Simulation summary

Q: What does r2SCAN+rVV10 give for TlGaTe2 (I4/mcm)?
A: The bulk modulus is 29 GPa.

Task: estimate the DFT-r2SCAN result for Al10Mn3 (P63/mmc).
Answer: bulk modulus 103 GPa

Task: estimate the DFT-r2SCAN result for AlCo2Ga (Fm-3m).
Answer: bulk modulus 178 GPa

Task: estimate the r2SCAN+rVV10 result for CuGaSSe (I212121).
Answer: bulk modulus 81 GPa